Computed values

PbSc2RuO6 [R3, No. 146], +2% biaxial strain in the (0001) plane, other dimensions held by SevenNet-l3i5 (machine-learned potential) => energy relative to the unstrained cell 10.65 meV/atom, mean in-plane stress, positive in tension 6.314 GPa
Zn2Mg2SeTe3 [R3m, No. 160], +2% uniaxial strain along [11-20] by AM05 => energy relative to the unstrained cell 2.074 meV/atom, uniaxial stress, positive in tension 1.018 GPa
B1 aluminium nitride, -1.2% biaxial strain in the (001) plane by PET-OMat-S (machine-learned potential) => energy relative to the unstrained cell 3.179 meV/atom, mean in-plane stress, positive in tension -5.270 GPa
Mg2ZnO3 [Immm, No. 71], +1.2% shear strain between [010] and [100] by PBEsol => energy relative to the unstrained cell 0.530 meV/atom, shear stress 1.483 GPa
MgSbSe2I [C2/m], -0.8% uniaxial strain along [100] by PBEsol => energy relative to the unstrained cell 0.226 meV/atom, uniaxial stress, positive in tension -0.336 GPa
CoPdGe4 [R-3m, No. 166], -2% biaxial strain in the (0001) plane by PET-OMat-S (machine-learned potential) => energy relative to the unstrained cell 6.948 meV/atom, mean in-plane stress, positive in tension -3.257 GPa
2H-gold, +1% uniaxial strain along [11-20] by r2SCAN+D3(BJ) (remark: doubtful: the k-mesh, or the interpolation on it, may be too coarse) => energy relative to the unstrained cell 0.827 meV/atom, uniaxial stress, positive in tension 1.435 GPa
RbY2InS4 [P-6m2, No. 187], -2% biaxial strain in the (11-20) plane by optB88-vdW => energy relative to the unstrained cell 6.437 meV/atom, mean in-plane stress, positive in tension -1.897 GPa
wakefieldite (yttrium vanadate), +1% uniaxial strain along [001] by PBEsol => energy relative to the unstrained cell 0.979 meV/atom, uniaxial stress, positive in tension 2.545 GPa
ZrO2 [P42/nmc], +3% shear strain between [100] and [001] by SCAN => energy relative to the unstrained cell 1.021 meV/atom, shear stress 0.985 GPa
SnPbGe3Si3 [Pm, No. 6], -1.6% biaxial strain in the (001) plane by SevenNet-0 (machine-learned potential) => energy relative to the unstrained cell 2.818 meV/atom, mean in-plane stress, positive in tension -1.131 GPa
NaSbSe2 [R-3m, No. 166], +1.5% biaxial strain in the (11-20) plane, other dimensions held by PET-OMat-S (machine-learned potential) => energy relative to the unstrained cell 2.928 meV/atom, mean in-plane stress, positive in tension 1.136 GPa